DFT results

Hg<sub>2</sub>Zn<sub>4</sub>Se<sub>3</sub>Te<sub>3</sub> (P3m1) was studied in r2SCAN meta-GGA, where its formation energy equals -0.50 eV per atom.
Within PET-OMat-S (machine-learned potential), Sr<sub>4</sub>AsSbBr<sub>2</sub> (P2/m) is found to have a formation energy of -1.56 eV per atom.
BaAl<sub>2</sub>SiSe<sub>6</sub> (P1) was studied in DFT (PBEsol), where its formation energy equals -1.02 eV per atom.
Within DFT (PBEsol), Nb<sub>2</sub>AgC (R-3m) is found to have a formation energy of -0.30 eV per atom.
Within AM05, Ba3Sr3Zn2 (Immm) (remark: doubtful: it includes the strain energy of another functional's geometry) is found to have a formation energy of -0.05 eV per atom.
Hf<sub>2</sub>Zr<sub>2</sub>CN<sub>3</sub> (P4/mmm) was studied in HSE06 hybrid DFT (remark: doubtful: it includes the strain energy of another functional's geometry), where its formation energy equals -1.65 eV per atom.
In4PAs2Sb (I-4) was studied in r2SCAN meta-GGA, where its formation energy equals -0.33 eV per atom.
ordered Mg₀.₂₅Cd₀.₇₅Se₀.₂₅S₀.₂₅Te₀.₅ (Pm) was studied in r2SCAN meta-GGA, where its formation energy equals -0.81 eV per atom.
In<sub>2</sub>GaBSb<sub>4</sub> (Pmm2) was studied in r2SCAN meta-GGA, where its formation energy equals 0.05 eV per atom.
Sc<sub>6</sub>SnSiO<sub>2</sub> (Fm-3m) was studied in rMS-RPBEl, where its formation energy equals -1.39 eV per atom.
Within PET-OMat-S (machine-learned potential), TaW2N3 (R32) is found to have a formation energy of -0.56 eV per atom.
RbSnH (P21/m) was studied in DFT (PBEsol), where its formation energy equals -0.22 eV per atom.
Fr<sub>2</sub>BaPbF<sub>6</sub> (R3) was studied in PET-MAD-S 1.6 (machine-learned potential), where its formation energy equals -3.15 eV per atom.
Al<sub>3</sub>InP<sub>2</sub>AsSb (P1) was studied in PET-OMat-S (machine-learned potential), where its formation energy equals -0.38 eV per atom.
Cs₂TiI₂Br₄ (#139) was studied in r2SCAN meta-GGA, where its formation energy equals -1.75 eV per atom.
Ca<sub>2</sub>La<sub>2</sub>Zn (Cmcm) was studied in HSE06 hybrid DFT, where its formation energy equals -0.06 eV per atom.
Ga<sub>5</sub>Sb<sub>3</sub>Te<sub>3</sub> (Pmm2) was studied in LAK (remark: doubtful: it includes the strain energy of another functional's geometry), where its formation energy equals -0.33 eV per atom.
Within TM, NaBaAgVSe<sub>4</sub> (I-4) (remark: doubtful: it includes the strain energy of another functional's geometry) is found to have a formation energy of -0.95 eV per atom.
Within HSE06 hybrid DFT, Ti2TaSi6 (C222) (remark: doubtful: it includes the strain energy of another functional's geometry) is found to have a formation energy of -0.57 eV per atom.
Within DFT-LDA, β-Ti<sub>3</sub>Au (Pm-3n) is found to have a formation energy of -0.45 eV per atom.
Within r²SCAN+rVV10, Pb<sub>2</sub>TeBrCl (C2/m) is found to have a formation energy of -0.96 eV per atom.
Within DFT (PBEsol), Co8Sn (I4/mmm) is found to have a formation energy of 0.03 eV per atom.
Within PET-OMat-S (machine-learned potential), CrPdFeNi₃ (#160) (remark: not the ground state) is found to have a formation energy of 0.07 eV per atom.
Within DFT (PBEsol), LuAgOSe (P4/nmm) is found to have a formation energy of -1.91 eV per atom.
Within PET-OMat-S (machine-learned potential), ScNb2Si (P4/mmm) is found to have a formation energy of -0.27 eV per atom.
La2IrTe (R-3m) was studied in HSE06 hybrid DFT, where its formation energy equals -1.29 eV per atom.
Within DFT (PBEsol), AgMgInS<sub>3</sub> (Cm) is found to have a formation energy of -0.75 eV per atom.
Cd<sub>2</sub>ZnS<sub>3</sub> (Cmc2<sub>1</sub>) was studied in r²SCAN+rVV10 (remark: doubtful: it includes the strain energy of another functional's geometry), where its formation energy equals -0.89 eV per atom.
Within BEEF-vdW, La<sub>6</sub>BiSe<sub>12</sub> (R-3) (remark: doubtful: it includes the strain energy of another functional's geometry) is found to have a formation energy of -1.59 eV per atom.
Within DFT (PBEsol), ZnHgWO<sub>4</sub> (Cc) is found to have a formation energy of -1.60 eV per atom.
ScZrSnN (P63mc) was studied in MACE-MPA-0 (machine-learned potential), where its formation energy equals -1.24 eV per atom.
rhombohedral double perovskite Ba<sub>2</sub>BiSbO<sub>6</sub> was studied in r2SCAN meta-GGA, where its formation energy equals -2.24 eV per atom.